Calculations on a C atom (bonded to 2 H and 2 C; C-C 1.51 to 1.52 Å) of intact adsorbed BuSH on Mo(110)-(2×1)-O (θ = 1/2, 3-fold hollow sites) (surface coverage 0.89 nm⁻²) with r²SCAN+rVV10 (remark: at best metastable, as a reacted form is lower) yield a shortest bond length C-H of 1.10 Å, a longest bond length C-H of 1.11 Å and a height above the adsorbate-free surface's top heavy atom of 2.2 Å.

Calculations on SiH3(NiPr2) adsorbed on Ru(0001)-(2×2)-O with 0.25 ML O in hcp hollows (adsorbed without dissociation, 0.99/nm²) with rev-vdW-DF2 (remark: not checked against measurements; at best metastable, as a reacted form is lower in r2SCAN+rVV10) yield an adsorption energy (negative if bound) of -1.38 eV.

With ωB97M-V/C-PCM//B3LYP-D4, we obtain for the aqueous cleavage of the Ge-O bond of GeH(GeH3)2-OH (a cluster model of germanium) by H2O2 (keeping its O-O bond) (associative pathway, 3 additional explicit waters, etchant concentration 1 mol/L) (remark: this method missed its lab check; the change with temperature is unreliable) a log10 of the Eyring rate per bond in s⁻¹ (80 °C, 1 mol/L of etchant) of -4.7.

With detailed balance with unit sticking on optB88-vdW//rev-vdW-DF2, we obtain for atomic F adsorbed on Ni-terminated δ-Ni2Si(100) (axes b < a < c) (remark: the same calculation in rev-vdW-DF2 missed its lab check on binding energies) a log10 of the desorption rate constant in s⁻¹ (200 °C) of -35.3, a log10 of the desorption rate constant in s⁻¹ (300 °C) of -26.7 and a log10 of the desorption rate constant in s⁻¹ (400 °C) of -20.6.

Calculations on interstitial Cu at the Σ7 (321)[-111] symmetric tilt grain boundary in diamond-cubic Si (most stable site, charge 0, one solute atom per 1.66 nm²) with DFT-r2SCAN yield a shortest Cu-Si distance from the solute of 2.32 Å, a Bader charge of the Cu solute of -0.01 e, a Hirshfeld magnetic moment of the Cu solute of 0.13 μB and a Voronoi volume of the Cu solute of 20.4 Å³.

With rev-vdW-DF2 with HSE06 band edges, we obtain for substitutional As on the O site (AsO) in t-ZrO2 (μi = μi(pure element) for every species) (remark: an unsure finite-size correction; not checked against measurements) a formation energy with Fermi level in mid gap of 7.07 eV and a most stable charge with Fermi level in mid gap of 5 e.

Calculations on the vacancy–vacancy complex (VGa–VN) in hexagonal GaN (charge +3, spin 3/2, about Cs symmetry, nucleus: Ga with 4 N at 1.93 to 1.95 Å, 1.93 Å from the atom with the most spin, mean of 2 alike) with DD-PBE0 on HSE06 geometries (remark: a state with opposed spins is lower; the ground state is unsure) yield a quadrupole coupling eQVzz/h of ⁶⁹Ga of -9.43 MHz and a net spin on the atom (in its Voronoi cell) of -0.003 electrons.

Calculations on a single O2 molecule in an interstitial position in amorphous 1:5 In-Zn oxide (adjacent to a void, where the charge 0 state is a triplet O2 molecule with one O bound to Zn (2.27 Å) and one bound to no metal) with HISS (remark: a learned potential made the glass; not checked against measurements, and a related check on crystals missed; one site in one model) yield a transition level below conduction band (0/-2) of 1.46 eV, a transition level below conduction band (0/-1) of 1.45 eV and a transition level below conduction band (-1/-2) of 1.48 eV.

Calculations on Hf(OiPr)4 adsorbed on amorphous SiO2 with 4.1 Si-CH3 per nm² (adsorbed without dissociation, 0.34/nm²) with r²SCAN+rVV10 (remark: one small patch, and a learned potential made the glass; at best metastable, as a reacted form is lower in r2SCAN+rVV10) yield a shortest bond from adsorbate Hf to surface O of 2.96 Å, a largest change in Hf-O bond length on adsorption of 0.036 Å and a largest change in C-O bond length on adsorption of 0.016 Å.

Calculations on the F–vacancy complex (FO–VHf) in ordered Hf0.5Zr0.5O2 in Pc, #7 (polar orthorhombic phase, Hf and Zr in alternate (001) planes, charge -3, on the O site with 2 Hf at 2.04 to 2.13 Å and 1 Zr at 2.17 Å, atom: F with 1 Hf at 2.14 Å, 1 Zr at 2.16 Å and 3 O at 2.46 to 2.76 Å, part of the defect) with PBEsol ΔSCF on r²SCAN geometries (remark: such values missed their lab check, which had only other elements) yield a core-level F 1s binding-energy shift (relative to F on O's site at charge +1) of -1.73 eV.

Calculations on an ordered monolayer of the alcohol C8H18O (R-OH → RO* + H*, R = octyl, H* on a surface anion) on clean anatase TiO2(101) surface (2.58 × 10¹⁴ molecules/cm², 1 per cell) with r²SCAN+rVV10 on rev-vdW-DF2 geometries (remark: this kind of calculation missed its lab check; such changes were mostly too negative; protons moved, so the layer isn't quite the equation's product) yield a change in work function on coating (the step in the vacuum level, with no band bending) of -1.36 eV.

With rev-vdW-DF2, we obtain for the reaction cyclo[CH(SiI)CHCHCHCH]* → (Cp)* + SiI* on Si-terminated NbSi2(10-12) (remark: the barrier may be too low, as DFT didn't follow the whole path) a Si-C distance in the transition state (breaking bond) of 2.70 Å, a magnitude of the transition state's imaginary frequency (rigid slab) of 84 cm-1, a net Bader charge on the adsorbate in the transition state of -0.75 e and a zero-point correction to the forward barrier of -0.02 eV.

Calculations on the reaction Si-CH3 + HCl → Si-Cl + CH4 of one molecule with one Si-CH3 bond in hydrogenated a-SiC containing 42 atom % H (Si40C44H60 supercell) (at one 1.89 Å bond picked for a low product, with the attacked Si bonded to 4 C, and the leaving C to 3 H and 1 Si at angles of 104°, 109° and 122° to the bond) with r²SCAN+rVV10 (remark: not checked against measurements; the glass is a bond-switching model) yield an energy of the molecule beside the bond before it reacts (relative to the free gas and the empty glass) of -0.34 eV.

Calculations on one K atom on free-standing monolayer 1T-TiS2 with two S vacancies, one in each face and as close as they can be with r²SCAN+rVV10 (remark: not checked against measurements; the empty opening is metastable) yield a barrier to pass through the sheet from where it lands of 2.40 eV.

With CCSD(T)//ωB97X-D3(BJ), we obtain for the H-loss channel forming SnH(NH2)⁻ in DEA to gaseous SnH2(NH2) (remark: not checked against measurements) a thermochemical threshold energy at 0 K of 0.93 eV.

Calculations on perovskite SrTiO3 ((111) film at -1% biaxial strain, space group P1, pseudocubic axes a ≤ b ≤ c) with DFT-PBEsol (remark: not checked against measurements; its symmetry isn't settled) yield a lattice constant a of 3.869 Å, a lattice constant b of 3.871 Å, a lattice constant c of 3.884 Å, a volume per formula unit of 58.16 Å³, a mean bond angle at the anions that join octahedra of 170.6 degrees and a largest deviation of a cell angle from 90° of 0.7 degrees.

Calculations on gaseous SiH3(CF3) (name: (trifluoromethyl)silane) with CCSD(T)//ωB97X-D3(BJ) (remark: not checked against measurements) yield a vertical ionization energy of 12.44 eV.

Calculations on beta-WB in Cmcm, #63 (r²SCAN meta-GGA geometry, axes labelled b, a, c from longest to shortest) with DFT-PBEsol yield a product ρλ of resistivity and mean free path (constant mean free path, along a) of 8.51 ×10⁻¹⁶ Ω m², a product ρλ of resistivity and mean free path (constant mean free path, along b) of 7.48 ×10⁻¹⁶ Ω m², a product ρλ of resistivity and mean free path (constant mean free path, along c) of 5.68 ×10⁻¹⁶ Ω m² and a product ρλ of resistivity and mean free path (constant mean free path, from the conductivity's mean over directions) of 7.02 ×10⁻¹⁶ Ω m².

Calculations on P on Ga's site in β-Ga2O3 in C2/m (charge +2, at a 4-fold site of Ga, Cs symmetry, local vibrational mode: the highest of 4) with DFT-r2SCAN yield a share of the mode's kinetic energy (on the defect's P) of 0.43, a share of the mode's kinetic energy (on an O 1.55 Å from the defect's P, the higher in share of 2 such) of 0.34 and a share of the mode's kinetic energy (on an O 1.55 Å from the defect's P, the lower in share of 2 such) of 0.18.

With RPBE ΔSCF on r²SCAN+rVV10 geometries, we obtain for a surface Ti atom (bonded to H and 8 Si; level with the adsorbate-free surface's top heavy atom) beside adsorbed atomic H on bare C54-TiSi2(001) (coverage 0.64 per nm²) (remark: its lab check passed, but had no case like this; the thin slab distorts; the surface is metastable, as it has a lower form; its calibration, in a metal, may not carry over) a core-level Ti 2p3/2 binding energy (from the Fermi level, calibrated to one measured line) of 453.86 eV.

Calculations on a Zn atom (bonded to 4 O at 1.94 to 2.04 Å) in a-In–Ga–Zn–O with cation ratio In:Ga:Zn = 1:1:2 (quenched, defect-free, sample ID 3) with LAK on r²SCAN geometries (remark: such values missed their lab check; a learned potential made the glass) yield a quadrupole coupling C_Q of ⁶⁷Zn of -13.0 MHz.

With RPBE//rev-vdW-DF2, we obtain for the reaction AlH2(N(CH3)3)* → AlH(N(CH3)3)* + H* on Ni(111) an activation barrier from the adsorbed reactant of 0.01 eV.

Calculations on RP-structured Ba2TiO4 ((001) film at +2% biaxial strain, space group Cmcm, the ideal Ruddlesden-Popper cell's axes a ≤ b) with PBEsol on r²SCAN+rVV10 geometries (remark: not checked against measurements) yield a mean Born effective charge of Ba along a of 2.66 e, a mean Born effective charge of Ba along b of 2.66 e, a mean Born effective charge of Ba along c of 2.93 e, a mean Born effective charge of Ti along a of 5.65 e, a mean Born effective charge of Ti along b of 5.65 e and a mean Born effective charge of Ti along c of 4.97 e.

With DFT-r2SCAN, we obtain for lanthanum on hafnium's site in a stack of monoclinic HfO2(001) sandwiched between TaC(001) electrodes (site coordinated to 1 C and 5 O, 2.6 Å from the electrode's surface plane at interface 1, 7.5×10¹³ cm⁻²) (remark: one site in one model; includes another atom's leaving its site) a number of Bader electrons that the electrode gains from the defect of -0.29, a length of the La atom's shortest bond, to O of 2.23 Å and a Bader charge of the La atom of 1.94 e.